DFT results

Compound, Space group, Case, expt., Method, Result
BiRuO4, C2/c, -, -, r2SCAN meta-GGA, density ρ 8.35 g/cm^3; energy above the convex hull of competing phases -25 meV per atom; atomization energy per atom 4.52 eV per atom
Sc4MgFe2Ni, I4/mmm, -, -, r2SCAN meta-GGA, density ρ 4.34 g/cm^3; energy above the convex hull of competing phases 198 meV per atom; atomization energy per atom 3.98 eV per atom; N(EF) 0.63 per eV per atom
CdLi2GeSe4, "Pmn21, #31", -, CdLi2GeSe4 (orthorhombic): density 4.357 g/cm³ (calculated from X-ray cell), r²SCAN+rVV10, density ρ 4.39 g/cm^3; energy above the convex hull of competing phases -22 meV per atom; atomization energy per atom 3.30 eV per atom
MoGaYO6, "P21/c, #14", -, -, r2SCAN meta-GGA, density ρ 5.20 g/cm^3; energy above the convex hull of competing phases 19 meV per atom; atomization energy per atom 5.95 eV per atom
VNb2O5, "P21/c, #14", -, -, r²SCAN+U, density ρ 5.81 g/cm^3; energy above the convex hull of competing phases 59 meV per atom
RhSiSe, "P21/c, #14", no spin, -, r²SCAN+rVV10, density ρ 6.83 g/cm^3; atomization energy per atom 5.12 eV per atom
RuCuS3, "R-3c, #167", -, -, r²SCAN+rVV10, density ρ 5.44 g/cm^3; atomization energy per atom 4.29 eV per atom
CrMgCuLiO4, "Cm, #8", -, -, r²SCAN+U, density ρ 4.84 g/cm^3; energy above the convex hull of competing phases 59 meV per atom
Ag5Au3Si2, Pmma, -, -, r2SCAN meta-GGA, density ρ 10.96 g/cm^3; atomization energy per atom 3.43 eV per atom
InAgHf, "F-43m, #216", -, -, r2SCAN meta-GGA, density ρ 10.05 g/cm^3; energy above the convex hull of competing phases 141 meV per atom; atomization energy per atom 3.93 eV per atom; N(EF) 0.06 per eV per atom
SrBa2Ge2, "P21/c, #14", -, -, r2SCAN meta-GGA, density ρ 4.69 g/cm^3; energy above the convex hull of competing phases 32 meV per atom; atomization energy per atom 3.38 eV per atom; N(EF) 0.53 per eV per atom
TiBaO, "Cmcm, #63", -, -, r2SCAN meta-GGA, density ρ 4.31 g/cm^3; atomization energy per atom 5.07 eV per atom; N(EF) 0.32 per eV per atom
Ag5SbPON, "P1, #1", -, -, r²SCAN+rVV10, density ρ 7.86 g/cm^3; energy above the convex hull of competing phases 47 meV per atom; atomization energy per atom 3.71 eV per atom; N(EF) 0.18 per eV per atom
ordered Sc0.75Al0.25N, "Cmc21, #36", -, -, r2SCAN meta-GGA, density ρ 4.06 g/cm^3; energy above the convex hull of competing phases 52 meV per atom; atomization energy per atom 6.34 eV per atom
Ni16O17H2, "P-1, #2", -, -, r²SCAN+U+rVV10, density ρ 6.51 g/cm^3; energy above the convex hull of competing phases 39 meV per atom
YRhB2O6, "P2/c, #13", -, -, r2SCAN meta-GGA, density ρ 4.94 g/cm^3; energy above the convex hull of competing phases 75 meV per atom; atomization energy per atom 6.39 eV per atom
Mn4Tl3As4, I4/mmm, -, -, r2SCAN meta-GGA, density ρ 7.30 g/cm^3; energy above the convex hull of competing phases 32 meV per atom; atomization energy per atom 3.09 eV per atom; N(EF) 0.23 per eV per atom
Fe6SrSb, "C2/m, #12", -, -, r2SCAN meta-GGA, density ρ 6.41 g/cm^3; energy above the convex hull of competing phases 77 meV per atom; atomization energy per atom 4.26 eV per atom; N(EF) 0.64 per eV per atom
Cu7Ga4, Pmm2, no spin, -, r2SCAN meta-GGA, density ρ 8.33 g/cm^3; atomization energy per atom 3.60 eV per atom; N(EF) 0.20 per eV per atom
Zn4SiN4, I-4, -, -, r2SCAN meta-GGA, density ρ 4.86 g/cm^3; energy above the convex hull of competing phases 54 meV per atom; atomization energy per atom 3.69 eV per atom
Al2BN3, "P21, #4", no spin, -, r2SCAN meta-GGA, density ρ 3.07 g/cm^3; atomization energy per atom 6.10 eV per atom
CrAuCuO5, "R-3, #148", -, -, r²SCAN+U, density ρ 4.84 g/cm^3; energy above the convex hull of competing phases 75 meV per atom
InSi3N5, "Imm2, #44", -, -, r2SCAN meta-GGA, density ρ 4.20 g/cm^3; energy above the convex hull of competing phases 170 meV per atom; atomization energy per atom 5.33 eV per atom
CuLiAsO4, "P42/m, #84", -, -, r²SCAN+U, density ρ 3.99 g/cm^3